With r²SCAN, we obtain for CoZr4N5 [I4/m] (remark: not the ground state) a computed bandgap energy of 0.0 eV.
Calculations on MgInSnSb [P4mm] (-0.75% uniaxial strain along [001]) with HSE yield a computed bandgap energy of 0.0 eV.
Calculations on Zr2CdN [Cmcm] with r²SCAN yield an electronic density of states near the Fermi level (within about 0.2 eV) of 0.466 states/eV per atom, a Hill-averaged shear modulus G_H of 82.09 GPa, a Young's modulus (Voigt–Reuss–Hill average) of 204.1 GPa, a Hill-averaged Poisson ratio of 0.243, an isotropic aggregate V_P of 5.668 km s⁻¹ and a transverse elastic wave velocity in the polycrystal of 3.301 km s⁻¹.
With HSEsol, we obtain for 2H-copper aluminum oxide (+1.5% biaxial strain in the (10-10) plane) a computed minimum vertical band gap of 3.899 eV.
Calculations on Rb5RhSO2 [P4/mmm] with r²SCAN yield a magnetic moment per atom of 0.2 μB/atom.
With r²SCAN, we obtain for Pt3CuZn4 [Cmcm] a V/N of 14 Å3/atom.
Calculations on lutetium arsenate [P2_1/c] with HSE yield a computed minimum vertical band gap of 4.185 eV.
With GGA-PBEsol, we obtain for Fe5Pt4Ni4 [I4/m] (at 8 GPa) a cell length a of 9.316 angstrom, a c-axis lattice parameter of 3.584 angstrom, a D_calc of 13.82 g cm⁻³, a mean nearest-neighbour (NN) spacing of 2.498 angstrom, a smallest first-neighbour distance of platinum of 2.506 angstrom and a first-shell Pt bond distance (max.) of 2.696 angstrom.
Calculations on Ge5MgSe4Te2 [Pmm2] with r²SCAN yield a V/N of 24 Å3/atom.
Calculations on C18H8N4O2 [C2/m] (at 4 GPa) with r2SCAN+D4 (remark: doubtful) yield a conduction-band effective mass of 1.60 m_0.
Calculations on C38H22 [P2_1/c] (at 2 GPa) with r2SCANh yield a computed bandgap energy of 1.8 eV.
Calculations on MnPdO4 [C2/m] with HSE06+D3(BJ) yield a highest spin moment of any atom of 3.064 Bohr magnetons.